formula & space group & system & theory & result \\
\hline
trigonal Co2CuAl3 & P3m1 & - & EAM (force field) & lowest optical phonon frequency at Γ (imaginary shown as negative) 64.43 cm-1 \\
monoclinic TaVSi6C8 & Pm & -1.5% uniaxial strain parallel to [100] & r2SCAN meta-GGA & unit cell dimension a 5.308 Å; unit-cell edge length b 3.126 Å; cell length c 10.66 Å; ρ 4.739 g/cm3; mean nearest-neighbour distance 1.892 Å; distance from tantalum to the closest atom in its first coordination shell 2.040 Å \\
trigonal Mg2ZnS2Te & P3m1 & - & HSE06 hybrid DFT & D(E) averaged from about 0.2 eV below to about 0.2 eV above E_F 0.046 states/eV per atom \\
BaIrPtO6 & P312 & +1% biaxial strain in the (0001) plane, other dimensions held & HSE06 hybrid DFT & net magnetization 0.33 Bohr magnetons per atom \\